We ran rev-vdW-DF2 on the band of the bend of OH bonded to Si (mixed with the motion of the slab's own bonds; the 3rd highest in wavenumber of 3 such; one mode per cell) at the reacting site before the step O-H* + SiMe3(NEt2) → O-SiMe2(NEt2)* + CH4 on amorphous SiO2 with 4.1 OH/nm² (simulation cell of 1.5 nm²) (remark: not checked against measurements; one small patch, and a learned potential made the glass; less sure, as it couples to atoms that were held) and found that its infrared intensity per cell for polarization perpendicular to the surface is 15 km/mol.
We ran r2SCAN+rVV10 on the band of the O-H stretch of hydrogen-bonded OH bonded to two Hf (the 3rd highest in wavenumber of 3 such; one mode per cell) at the reacting site after the step O-H* + TaCl5 → O-TaCl4* + HCl on hydroxylated monoclinic HfO2(-111), with 2.3 terminal OH and 2.3 bridging OH per nm² (1.3 nm² cell) (remark: not checked against measurements; the product may have lower forms) and found that its infrared intensity per cell for polarization perpendicular to the surface is 25 km/mol.
We ran r2SCAN+rVV10 on the band of the symmetric N-H stretch of weakly hydrogen-bonded NH2 bonded to Si (2 modes per cell) at the reacting site after the step N-H* + Mo(NtBu)2(NMe2)2 → N-Mo(NtBu)2(NMe2)* + HNMe2 on β-Si3N4(0001) with 6.0 NH2/nm² and 6.0 NH/nm² (simulation cell of 1.5 nm²) (remark: not checked against measurements; the product may have lower forms) and found that its infrared intensity per cell for polarization perpendicular to the surface is 24 km/mol.
When the band of the Si-B stretch of BH2 bonded to two Si (mixed with the wag of BH2 bonded to two Si; the higher in wavenumber of 2 such; one mode per cell) at the reacting site after the step BH3(g) + H* → BH2* + H2(g) (at a surface Si atom) on H:Si(001)-2×1 (simulation cell of 2.4 nm²) is calculated with r2SCAN+rVV10 (remark: not checked against measurements; other bonds also changed, which the equation doesn't show; the product may have lower forms), the infrared intensity per cell for polarization perpendicular to the surface is 0.6 km/mol.
We ran r2SCAN+rVV10 on the band of the W-F stretch of F bonded to W (one mode per cell) at the reacting site after the step WF5* → WF4* + F* (earlier: WF6 dissociates at its bond to F) on clean Mo(110) (simulation cell of 1.1 nm²) (remark: not checked against measurements; other bonds also changed, which the equation doesn't show; the product may have lower forms) and found that its infrared intensity per cell for polarization perpendicular to the surface is 40 km/mol.
We ran DFT-PBEsol on the band of the C-C stretch of CH bonded to two C and Ru (mixed with the bend of CH bonded to two C and Ru; the lower in wavenumber of 2 such; 5 modes per cell) at the reacting site after the step Ru(EtCp)2 → C14H17Ru* + H* (Ru(EtCp)2 dissociates at a C-H bond of an ethyl's CH3) on clean Ir(111) (simulation cell of 1.0 nm²) (remark: not checked against measurements; the product may have lower forms) and found that its infrared intensity per cell for polarization perpendicular to the surface is 0.1 km/mol.